DFT results

dimerized Si(100)-(2×1) with one terminal Si-F bond per dimer atom, etch step (*Si)2(*SiF)SiF + H2O(g) → (*Si)2(*SiF)Si(OH) + HF(g) (H2O replacing F), 1.18 nm² cell by HSE06-D3(BJ)//r2SCAN+rVV10 with a CCSD(T) cluster correction (remark: not checked against measurements) => adsorption energy before reaction (negative if bound) -0.53 eV, reaction energy (from the separated reactants to the separated products) 0.27 eV, reaction energy (from the separated reactants to the adsorbed products, before desorption) -0.17 eV, desorption energy of the gaseous product 0.43 eV
alpha-cristobalite SiO2 (101) surface, single silanol coverage 4.9 /nm², reaction O-SiH(NMe2)2* + H → O-SiH(NMe2)(NMeCH2)* + H2 (hydrogen abstraction by a radical; following O-H* + SiH(NMe2)3 → O-SiH(NMe2)2* + HNMe2; the grafted Si is bonded to one O of the surface), 1.63 nm² cell by HSE06-D3(BJ)//r2SCAN+rVV10 (remark: not checked against measurements) => adsorption energy before reaction (negative if bound) 0.04 eV, reaction energy (from the separated reactants to the separated products) -0.29 eV, reaction energy (from the separated reactants to the separated products, at the best site found) -0.48 eV, reaction energy (from the separated reactants to the adsorbed products, before desorption) -0.34 eV, desorption energy of the gaseous product 0.05 eV
β-Si3N4(0001) with 6.0 NH2 and 6.0 NH per nm², reaction N-H* + SiMe3Cl → N-SiMe2Cl* + CH4 (first ligand exchange), 1.50 nm² cell by r2SCAN+rVV10 (remark: not checked against measurements) => adsorption energy before reaction (negative if bound) -0.44 eV, reaction energy (from the separated reactants to the separated products) -1.06 eV, reaction energy (from the separated reactants to the adsorbed products, before desorption) -1.22 eV, desorption energy of the gaseous product 0.16 eV
hydroxyl-covered α-Al2O3(0001) surface bearing 15.3 bridging OH groups nm⁻², reaction O-H* + AlBr3 → O-AlBr2* + HBr (first ligand exchange), 1.37 nm² cell by ωB97M-V//r2SCAN+rVV10 (remark: not checked against measurements) => adsorption energy before reaction (negative if bound) -3.00 eV, reaction energy (from the separated reactants to the separated products) -1.63 eV, reaction energy (from the separated reactants to the separated products, at the best site found) -1.71 eV, reaction energy (from the separated reactants to the adsorbed products, before desorption) -2.12 eV, desorption energy of the gaseous product 0.48 eV
a-HfO2 with 6.7 F/nm², ligand transfer F* + In(CH3)3 → CH3* + InF(CH3)2, which hands CH3 to a top Hf atom (originally bonded to 5 F and 1 O), 1.19 nm² cell by RPBE//r2SCAN+rVV10 (remark: not checked against measurements; one patch of a glass that a learned potential made; the surface is metastable, as it has a lower form) => adsorption energy before reaction (negative if bound) 0.21 eV, reaction energy (from the separated reactants to the adsorbed products, before desorption) 0.67 eV, reaction energy (from the separated reactants to the separated products, in the surface's lowest form found) 1.00 eV
Si0.25Ge0.75(001)-(2×1), clean surface, reaction SiH4(g) → SiH3* + H* (dissociative adsorption) at the two atoms of one dimer (bare Si and bare Si), 2.51 nm² cell by rev-vdW-DF2//r2SCAN+rVV10 (remark: not checked against measurements; one random arrangement of the alloy) => adsorption energy before reaction (negative if bound) -0.27 eV, reaction energy (from the separated reactants to the product) -1.91 eV
AlN(11-20) clean surface, reaction H2O(g) → OH* + H* (dissociative adsorption; OH goes to the Al atom and H to the N atom) at two bonded surface atoms (bare Al and bare N), 1.07 nm² cell by RPBE//r2SCAN+rVV10 (remark: not checked against measurements) => adsorption energy before reaction (negative if bound) -1.34 eV, reaction energy (from the separated reactants to the product, at the best site found) -1.65 eV
(000-1)-oriented 4H-SiC with its surface capped by H atoms, reaction SiH3(g) + H* → SiH4(g) (abstraction by a radical) at a surface C atom, 0.98 nm² cell by r2SCAN+rVV10 (remark: not checked against measurements) => adsorption energy before reaction (negative if bound) -0.17 eV, reaction energy (from the separated reactants to the separated products) 0.39 eV, reaction energy (from the separated reactants to the adsorbed products, before desorption) 0.25 eV, desorption energy of the gaseous product 0.15 eV
Ge(110) surface with its remaining dangling bonds terminated by H, reaction PH2C(CH3)3(g) → PHC(CH3)3* + H* (dissociative adsorption) at two bonded surface atoms (bare Ge and bare Ge), 1.36 nm² cell by r2SCAN+rVV10 (remark: not checked against measurements) => adsorption energy before reaction (negative if bound) -1.37 eV, reaction energy (from the separated reactants to the product) -1.44 eV
Si0.5Ge0.5(100)(2×1) with one F per dimer atom, etch step (*Si)GeF3 + H(g) → *Si• + GeHF3(g) (H• breaking the last Ge-Si back bond, from the Ge side; once the site has reacted with 2 F2), at a site where one Ge atom starts bonded to F at 1.70, F at 1.74, F at 1.75, Si at 2.38 Å, 1.22 nm² cell by rev-vdW-DF2//r2SCAN+rVV10 (remark: not checked against measurements; one random arrangement of the alloy) => adsorption energy before reaction (negative if bound) -0.04 eV, reaction energy (from the separated reactants to the separated products) -1.43 eV
fluorinated (10-10) facet of wurtzite-phase ZnO carrying 11.9 F per square nanometre, ligand transfer F* + HCl → Cl* + HF, which hands Cl to a top Zn atom (originally bonded to 4 F and 1 O), 1.34 nm² cell by HSE06-D3(BJ)//r2SCAN+rVV10 (remark: not checked against measurements; the surface is metastable, as it has a lower form) => adsorption energy before reaction (negative if bound) -0.34 eV, reaction energy (from the separated reactants to the separated products) -0.65 eV, reaction energy (from the separated reactants to the adsorbed products, before desorption) -0.52 eV
amorphous InGaZnO4 with 6.9 × 10¹⁴ OH groups/cm², reaction O-H* + InCl3 → O-InCl2* + HCl (first ligand exchange), 1.16 nm² cell by rev-vdW-DF2//r2SCAN+rVV10 (remark: not checked against measurements; one patch of a glass that a learned potential made) => adsorption energy before reaction (negative if bound) -1.90 eV, reaction energy (from the separated reactants to the separated products) -0.46 eV, reaction energy (from the separated reactants to the separated products, at the best site found) -0.79 eV, reaction energy (from the separated reactants to the adsorbed products, before desorption) -0.79 eV, desorption energy of the gaseous product 0.33 eV
hydroxylated monoclinic ZrO2(-111), with 4.5 bridging OH per nm², reaction (O)2Zr(NMe2)2* + H2O → (O)2Zr(NMe2)(OH)* + HNMe2 (co-reactant's ligand exchange; following O-H* + Zr(NMe2)4 → O-Zr(NMe2)3* + HNMe2 and then O-H* + O-Zr(NMe2)3* → (O)2Zr(NMe2)2* + HNMe2; the grafted Zr is bonded to four O of the surface), 1.33 nm² cell by RPBE//r2SCAN+rVV10 (remark: not checked against measurements) => adsorption energy before reaction (negative if bound) -0.81 eV, reaction energy (from the separated reactants to the separated products) -0.22 eV, reaction energy (from the separated reactants to the separated products, at the best site found) -1.21 eV, reaction energy (from the separated reactants to the adsorbed products, before desorption) -0.78 eV, desorption energy of the gaseous product 0.56 eV